First-principles data

Task: estimate the PBEsol result for CaPdP (space group P63/mmc) (same cell size and shape as SrPdP).
Answer: avg. NN distance rNN 2.656 Å and average distance from the Ca site to its 12 nearest neighbors 3.241 Å

Q: What does HSE06+D3 give for HgCl2 (space group Pnma) (+4.5% biaxial strain in the (100) plane, other dimensions held)?
A: The avg. NN distance rNN is 2.287 Å, the shortest Hg–X distance (X in the first shell) is 2.285 Å and the maximum distance from Hg to its first-shell neighbors is 2.290 Å.

Task: estimate the r²SCAN result for AgPtB (space group P-3m1) (-3% uniaxial strain along [11-20], other dimensions held).
Answer: avg. NN distance rNN 2.218 Å, shortest Pt–X distance (X in the first shell) 2.154 Å and maximum distance from Pt to its first-shell neighbors 2.194 Å

Q: What does r²SCAN give for CoNi3 (space group I4/mmm) (same cell size and shape as PtNi3)?
A: The avg. NN distance rNN is 2.547 Å and the average distance from the Co site to its 12 nearest neighbors is 2.561 Å.